Formula  Symmetry  System  Functional  Remark  Formation energy [eV]
monoclinic MgScNb$_{2}$N$_{4}$  P2/m  V$_{\mathrm{Sc}}^{0}$ center, 32-atom cell, from the pure elements  r2SCAN  -  4.22
OsClBr3  Cc  neutral Cl-on-Br antisite (site 2 of 3), 30-atom cell, from the pure elements  r²SCAN+rVV10  -  -0.23
rhombohedral Zn$_{8}$SSe$_{7}$  R3m  V$_{\mathrm{Zn}}^{0}$ center (site 8 of 8), 48-atom cell, from the pure elements  PET-OMat-S (machine-learned potential)  -  3.03
monoclinic Sc$_{5}$Cu$_{2}$  C2/c  Cu$_{\mathrm{Sc}}^{0}$ center (next to 2 Cu), 28-atom cell, Cu-rich  OFR2  doubtful: it includes the strain energy of another functional's geometry  0.46
orthorhombic RuIrCu$_{2}$Al$_{8}$  C222  V$_{\mathrm{Cu}}^{0}$ center (next to 8 Al and 2 Ru), 36-atom cell, from the pure elements  rev-vdW-DF2  doubtful: it includes the strain energy of another functional's geometry  0.97
orthorhombic GaBAs$_{2}$  Fmm2  Ga$_{\mathrm{B}}^{0}$ center (site 1 of 2), 32-atom cell, from the pure elements  PBEsol  -  -0.48
orthorhombic LuAlO$_{3}$  Imma  V$_{\mathrm{Lu}}^{0}$ center, 40-atom cell, from the pure elements  WC  doubtful: it includes the strain energy of another functional's geometry  12.78
tetragonal NaZnSb  P4/nmm  V$_{\mathrm{Na}}^{0}$ center, under -1.5% of biaxial strain in the (001) plane, 24-atom cell, from the pure elements  TPSS  doubtful: it includes the strain energy of another functional's geometry  0.98
monoclinic Y$_{2}$ZrO$_{5}$  C2/c  Zr$_{\mathrm{Y}}^{0}$ center, 32-atom cell, from the pure elements  PET-OMat-S (machine-learned potential)  -  1.10
LaBiTe  Pnma  neutral Bi vacancy, 24-atom cell, from the pure elements  MS2  doubtful: it includes the strain energy of another functional's geometry  1.66
hexagonal Pt$_{5}$Al  P-62m  H$_{\mathrm{i}}^{0}$ center, 36-atom cell, Al-rich  PBEsol  -  0.45
InGa2As2Sb  Cm  neutral Ga vacancy (next to 3 As and 1 Sb), 36-atom cell, from the pure elements  PBEsol  -  2.70
Sc3Rh7P4  C2/m  neutral P vacancy (5-fold site), 28-atom cell, from the pure elements  PBEsol  -  3.61
rhombohedral ZrCu$_{9}$In$_{2}$  R-3m  V$_{\mathrm{Cu}}^{0}$ center (site 2 of 3), 36-atom cell, from the pure elements  HSE06  doubtful: it includes the strain energy of another functional's geometry  1.19
ZrAuGaSn  Pmmm  neutral Au-on-Zr antisite, 32-atom cell, from the pure elements  r2SCAN  -  2.68
trigonal Hf$_{4}$TiS$_{4}$Se$_{6}$  P3m1  Se$_{\mathrm{i}}^{0}$ center, 45-atom cell, from the pure elements  mBEEF  doubtful: it includes the strain energy of another functional's geometry  2.23
tetragonal Ca$_{2}$Zn$_{4}$InGa$_{3}$  P-4m2  V$_{\mathrm{Zn}}^{0}$ center (site 1 of 3), 30-atom cell, from the pure elements  LDA  doubtful: it includes the strain energy of another functional's geometry  1.43
monoclinic Cd$_{5}$S$_{2}$Se$_{3}$  C2  S$_{\mathrm{Se}}^{0}$ center (site 2 of 2), 40-atom cell, from the pure elements  MACE-MPA-0 (machine-learned potential)  -  0.01
orthorhombic CdHg$_{4}$Zn$_{3}$Te$_{8}$  Cmm2  V$_{\mathrm{Zn}}^{0}$ center (site 1 of 2), 32-atom cell, from the pure elements  HSE06  doubtful: it includes the strain energy of another functional's geometry  2.88
monoclinic AgGeAsO$_{5}$  C2/c  H$_{\mathrm{i}}^{0}$ center, 32-atom cell, from the pure elements  r²SCAN+D3(BJ)-ATM  doubtful: it includes the strain energy of another functional's geometry  0.92
hexagonal Y$_{10}$Sn$_{3}$As$_{3}$  P-62m  H$_{\mathrm{i}}^{0}$ center, 32-atom cell, from the pure elements  PBEsol  -  -0.82
PbCd3Se3Te  Pmm2  neutral Pb-on-Cd antisite (next to 2 Se and 2 Te), 32-atom cell, from the pure elements  PBEsol  -  0.88
monoclinic YNi$_{11}$Si  C2/m  Si$_{\mathrm{Ni}}^{0}$ center (next to 8 Ni and 2 Si), 26-atom cell, from the pure elements  PBEsol  -  -1.30
ZrGeSiN4  I212121, No. 24  neutral vacancy on the nitrogen sublattice (4-fold site), 28-atom cell, from the pure elements  HSE06  doubtful: it includes the strain energy of another functional's geometry  2.87